Calculated properties

Ta4BeSi3As4 in P-4m2 by DFT-r2SCAN => net magnetization 0.00 μB per atom